crystal & space group & system & method & remark & result \\
\hline
gas-phase WH homolysis to W and H & - & - & PBE0-D3(BJ)//ωB97X-D3(BJ) & not checked against measurements; a ground state's spin is unsure & dissociation energy at 0 K 2.75 eV \\
the reaction SiCl(CH3)3* → SiCl(CH3)2* + CH3* on Mo(110) & - & - & RPBE//rev-vdW-DF2 & the path may rise further; only an estimate, as no saddle converged; a reactant or product has no intact minimum; further bonds break past the saddle & E$_{a}$,app (from the gas-phase reactant) 0.98 eV \\
gaseous MoCl2(NH2)⁺ & - & triplet, cation of: amidodichloromolybdenum & ωB97X-D3(BJ) & - & center-to-ligand Mo-Cl separation 2.176 Å; internuclear separation R(Mo–N) 1.848 Å; ∠Cl–Mo–Cl 114 deg; θ_Cl-Mo-N 121 deg \\
α-quartz SiO2 & P3221 & Ge on Si's site next to P on Si's site, charge +1, C1 symmetry & RPBE at r2SCAN's lattice & - & mean P–O distance (defect P to 4 O neighbours) 1.551 Å \\
amorphous InGaZnO$_{4}$ with a low mass density of 5.24 g cm⁻³ & - & O atom (bonded to 1 In, 1 Ga and 1 Zn at 1.83 to 2.19 Å), defect-free, quenched sample 7 & r²SCAN & such values missed their lab check; a learned potential made the glass & C_Q(¹⁷O) 5.33 MHz; EFG tensor asymmetry 0.10 \\
polar orthorhombic (Pca21) HfO2 with Y on 6.25% of the cation sites and Nb on 6.25% of the cation sites & - & stress-free, one quasi-random Hf28Y2Nb2O64 cell, uniform polarization reversal with oxygen crossing the cation planes, through Pbcm & r²SCAN & the same calculation in r2SCAN+rVV10 missed its lab check; real films switch at far lower fields & intrinsic switching field from the maximum slope of the energy path, forward 18.2 MV/cm; intrinsic coercive field from the maximum slope of the switching path, backward 18.0 MV/cm \\
atomic Cl adsorbed on Ru/Si-terminated CsCl-type RuSi(110) & - & - & rev-vdW-DF2 & - & change in zero-point energy upon adsorption 0.02 eV; q$_{ads}$ (Bader) -0.49 e; work function change upon adsorption at one adsorbate per 0.97 nm² 0.22 eV; harmonic ν$_{max}$ of the adsorbate 222 cm⁻¹ \\
CH3N(C)CH3 adsorbed on Ru(0001) & - & - & rev-vdW-DF2 & - & d(C_ads–Ru_surf), shortest 2.00 Å; d(N_ads–Ru_surf), shortest 2.32 Å; max. C-N bond length (adsorbate) 1.48 Å \\
gas-phase reaction of Mo(CO)5 with HI giving the oxidative-addition product MoHI(CO)5 & - & - & transition-state theory with Eckart tunneling on CCSD(T)//ωB97X-D3(BJ) & the same calculation in ωB97M-V missed its lab check on rates; in ωB97M-V at 300 °C it's limited by collisions, so only an upper bound; part of the path wasn't followed, so the barrier may be higher; one step's saddle wasn't found in DFT; overstated, as the saddle lies below the reactants; may be far slower at low pressure; its basis overbinds saddles with such heavy atoms, so the barrier is probably too low & log10 of the high-pressure-limit rate constant (cm³ molecule⁻¹ s⁻¹) at 100 °C -9.6; log10 of the high-pressure-limit rate constant (cm³ molecule⁻¹ s⁻¹) at 200 °C -9.6; log10 of the high-pressure-limit rate constant (cm³ molecule⁻¹ s⁻¹) at 300 °C -9.5; log10 of the high-pressure-limit rate constant (cm³ molecule⁻¹ s⁻¹) at 400 °C -9.5 \\
reaction [Fe(C$_{5}$H$_{7}$O$_{2}$)(H$_{2}$O)$_{4}$]²⁺ ⇌ [Fe(C$_{5}$H$_{7}$O$_{2}$)(OH)(H$_{2}$O)$_{3}$]⁺ + H⁺ in aqueous solution & - & ligand, in any protonation state: acetylacetonate & PBE0-D3(BJ)/SMD//B3LYP-D4 with 12 explicit outer waters & the same calculation in ωB97M-V/SMD missed its lab check; the method's mean absolute error on like measurements is 2.2 log units & pK_a at 25 °C 4.8 \\
zinc-blende aluminum arsenide & - & Sn dopant on an As site (SnAs), in the growth that favours it most, with chemical potentials relative to the elements of 0 eV for Sn and -1.25 eV for As & r2SCAN with HSE06 band edges & the defect may not keep this charge in a larger cell; an unsure finite-size correction; not checked against measurements & defect formation energy of the +3 charge state for E$_{F}$ at the valence band edge 1.72 eV \\
argutite (germanium dioxide) & - & Al dopant on a Ge site (AlGe), charge -1, no free-carrier scattering, 1e20 defects/cm³, averaged over directions & HSE06 (partly with r2SCAN force constants) + T-matrix and Boltzmann transport & the same calculation in r2SCAN missed its lab check on dopants that give free carriers; the defect's scattering is probably a little low & reduction in lattice thermal conductivity at 300 K 6.8 %; defect-induced thermal resistivity at 300 K 1.4 m K/kW \\
AlCl adsorbed on Ir(111) & - & - & rev-vdW-DF2 & - & change in zero-point energy upon adsorption 0.05 eV; q$_{ads}$ (Bader) 1.27 e; work function change upon adsorption at one adsorbate per 1.03 nm² 0.18 eV; harmonic ν$_{max}$ of the adsorbate 587 cm⁻¹ \\
gas-phase dissociative ionization e⁻ + GeH3(SMe) → GeH2(SMe) + H⁺ + 2 e⁻ & - & - & r2SCAN-D4//ωB97X-D3(BJ) & not checked against measurements & thermodynamic threshold (T = 0 K) 16.87 eV \\
4H-silicon carbide & P6$_{3}$mc, #186 & vacancy–Ga defect pair (VC–GaSi), on the hexagonal site of Si and the quasi-cubic site of C, net spin 1 μB at charge 0 and 0 μB at charge -1, in a metastable form at charge 0 & DD-r2SCAN & a lower electronic state was found; such values missed their lab check & Franck–Condon shift d$_{FC}$ in charge state 0, from the geometry of charge state -1 0.67 eV; S (q = 0, from the q = -1 geometry) 20; effective phonon energy at charge 0, 0/-1 configuration coordinate 30 meV; Franck–Condon shift d$_{FC}$ in charge state -1, from the geometry of charge state 0 0.61 eV; S (q = -1, from the q = 0 geometry) 16; effective phonon energy at charge -1, 0/-1 configuration coordinate 35 meV \\
non-crystalline Si$_{3}$N$_{4}$ functionalized with NH$_{2}$ at 4.3 groups/nm² and NH at 4.3 groups/nm² & - & F atom (bonded to Si of the surface; the lower in binding energy of 2 such) of reacted F2 (split into 2 × F (on Si)), coverage 0.86 per nm² & HSE06 ΔSCF on r2SCAN+rVV10 geometries & not checked against measurements; one small patch, and a learned potential made the glass; the surface is metastable, as it has a lower form; other products may be lower & ΔE$_{B}$(F 1s) relative to F-bound F in F$_{2}$ gas -7.20 eV \\
the gas-phase dissociative ionization e⁻ + YOF → YF⁺ + O + 2 e⁻ & - & - & ωB97M-V//ωB97X-D3(BJ) & not checked against measurements & thermodynamic threshold (T = 0 K) 12.71 eV \\
organosilicate glass (SiCOH) with two methyl groups to three Si (modelled as Si27C18O45H54) & - & one CO2 molecule, at one cell's bottleneck, centred 1.94 Å from the nearest atom of the undisturbed glass, closest contact O to H 2.41 Å & rev-vdW-DF2 on r2SCAN+rVV10 geometries & not checked against measurements; the glass is a bond-switching model; what the saddle joins is unconfirmed; the top is approximate, as no saddle converged & activation energy for permeation, from the gas phase to the top of the easiest path through the glass -0.06 eV; E$_{TS}$ − E$_{min}$ for diffusion (TS: highest point of the easiest path through the glass, min: lowest-energy site) 0.20 eV \\
thermal ALD of CoSi with CoCp(CO)2 as the cobalt precursor, followed by SiHCl$_{3}$ and finally H$_{2}$, on the Co/Si termination of CoSi(100) & - & doses: 10 Pa for 2 s then 100 Pa for 10 s then 100 Pa for 10 s, with 5 s purges & a mean-field microkinetic model on RPBE//rev-vdW-DF2 (worse than guessing on published processes) & this model missed its lab check; growth from the precursor alone may be false; the model has no sink for the precursor's carbon, so any that stays limits growth; some by-products' volatility is assumed; near this end, may be a numerical spike & ALD window start temperature (temperature scan 50 to 400 °C) 175 °C \\
Ru(CH$_{3}$)Cl$_{3}$ adsorbate on RuAl(100), Al-terminated & - & - & optB88-vdW//rev-vdW-DF2 & the same calculation in rev-vdW-DF2 missed its lab check & ΔE$_{form}$ (ref. Ru(s), CH$_{4}$(g), HCl(g), H$_{2}$(g)) -3.68 eV \\
hexagonal WAl$_{5}$ intermetallic & P6$_{3}$22, #182 & (10$\bar{1}$1) surface, outer planes as cut: Al/Al/Al/Al at depths of 0.0/0.3/0.6/0.9 Å, number 1 by rising energy of 2 such terminations, which differ deeper down & r2SCAN+rVV10//rev-vdW-DF2 & not checked against measurements & workfunction 4.5 eV \\
gaseous Fe(PF3)2 & - & name: bis(trifluorophosphine)iron & ωB97M-V without VV10//ωB97X-D3(BJ) & not checked against measurements & mean static electronic polarizability volume α′ 12.0 Å³ \\
Al-doped wurtzite Zn$_{0.67}$Mg$_{0.33}$O with Al on 8.33% of cation sites and charge-compensating vacancies on 4.17% of cation sites & - & stress-free, one quasi-random Zn26Mg16Al4O48 cell, single domain & HSE06 & the same calculation in r2SCAN+rVV10 missed its lab check & piezoelectric charge constant d33 17.9 pm/V; piezoelectric charge constant d31 -7.3 pm/V; piezoelectric charge constant d15 -8.9 pm/V; d$_{33}$,f of a substrate-clamped film along the c axis 9.48 pm/V \\
gas-phase negative ion formation via e⁻ + IrF(CO)$_{3}$ → Ir(CO)$_{3}$⁻ + F & - & - & B2GP-PLYP-D3(BJ)//ωB97X-D3(BJ) & not checked against measurements & thermodynamic threshold (T = 0 K) 1.86 eV \\
tetragonal (P42/nmc) Hf0.5Zr0.5O2 with Ga on 3.12% of the cation sites, Sc on 3.12% of the cation sites and compensating vacancies on 1.56% of the O sites & - & stress-free, one quasi-random Hf15Zr15GaScO63 cell & r²SCAN & not checked against measurements & shortest pseudocubic lattice parameter 5.073 Å; intermediate edge length of the pseudocubic cell 5.084 Å; pseudocubic long-axis length 5.196 Å \\
polar orthorhombic (Pca21) ZrO2 with Al on 6.25% of the cation sites and compensating vacancies on 1.56% of the O sites & - & (001) film at +1% biaxial strain, one quasi-random Zr30Al2O63 cell, uniform polarization reversal with the polar and spacer layers swapping roles & r2SCAN+rVV10 & not checked against measurements & ferroelectric switching barrier 17.9 meV per formula unit; E$_{reversed}$ − E$_{initial}$ (dopants fixed in place) 15.9 meV per formula unit; ½ΔP on switching, c-axis component 36.1 μC/cm2 \\
amorphous multicomponent oxide with In, Ga and Zn cations in a mole ratio of 2:2:1 & - & In atom (bonded to 5 O; 3.20 Å from the defect) at interstitial H (charge -1; as a hydroxyl; nearest metals Ga at 2.4 Å, In at 2.6 Å, In at 2.7 Å, In at 3.2 Å and In at 3.2 Å) & HSE06 on r2SCAN geometries & such values missed their lab check, which had only other elements; a learned potential made the glass; metals trap two of the electrons, and in HSE06 such forms are almost never as stable as charge +1; includes a lasting rearrangement of the glass & quadrupole coupling constant C_Q of ¹¹⁵In 314 MHz \\
the gas-phase dissociative ionization e⁻ + (CF3)2CHOH → CF3CH(CF2)OH + F⁺ + 2 e⁻ & - & parent molecule: hexafluoroisopropanol & ωB97M-V//ωB97X-D3(BJ) & - & thermodynamic threshold (T = 0 K) 22.79 eV \\
trigonal Ni$_{2}$Al$_{3}$ intermetallic & P$\bar{3}$m1, #164 & (0001) surface, outer planes as cut: Al/Al/Ni/Al at depths of 0.0/1.4/2.5/3.2 Å, axes: 4.0 × 4.0 × 4.9 Å & rev-vdW-DF2 & not checked against measurements & workfunction 4.5 eV \\
amorphous Na2Si2O5 & - & reaction Si-O + H2O → Si-OH + H-O of one molecule with one Si-O bond, at one 1.57 Å bond picked for a low transition state, with the attacked Si bonded to 4 O, and the leaving O to 1 Si and 3 Na at angles of 119°, 119° and 120° to the bond & PBE0-D3(BJ) on r2SCAN+rVV10 geometries & the same calculation in r2SCAN+rVV10 missed its lab check on reaction energies; a learned potential made the glass; other bonds change too; the search is unsure in glasses with a metal; the attacked bond doesn't fully break & product-state energy with the free molecule plus empty glass as the zero of energy (negative = more stable) -0.31 eV \\
wurtzite GaN & P63mc & Fe on Ga's site, net spin 5 μB at charge 0 and 4 μB at charge -1 & DD-r2SCAN & this level is far from its measurements; such values missed their lab check & emission bandwidth at 0 K for hole capture by a center of charge -1 0.48 eV \\
clean Cu(111) surface & - & reaction [C5H4N]* + HfI4 → I* + [C5H4N]HfI3* at a full inhibitor layer of pyridine (bound by pyridine → C5H4N* + ½ H2; 4.7 per nm²), 1.48 nm² cell, gas at 10 Pa & transition-state theory on rev-vdW-DF2//r2SCAN+rVV10 & not checked against measurements; a higher saddle may lie on the way; from a constrained structure, not a true saddle; with estimated vibrations & log10 of the surface reaction rate constant relative to the adsorbed state, k in s⁻¹, T = 250 °C -13.5 \\